Computed values

rev-vdW-DF2 predicts that the reaction Ru(Me-amd)2(CO)2* → Ru(Me-amd)(CO)2* + Me-amd* on Ru(0001) (Me-amd: N,N'-dimethylacetamidinate) (remark: DFT didn't follow the whole path) has a stretched Ru-N bond length in the TS geometry (bond breaking) of 2.71 angstrom, a net adsorbate charge at the transition state from Bader analysis of -0.79 e and a ZPE correction to the forward barrier of -0.01 eV.